Simulation summary

1. SrNi3Ga2 [P6/mmm]: r²SCAN formation energy -0.4 eV/atom